Simulation summary

crystal	space group	method	C11 [GPa]	C12 [GPa]	C13 [GPa]	C33 [GPa]	C44 [GPa]
CoRu3	P63/mmc	r²SCAN	496	188	162	591	137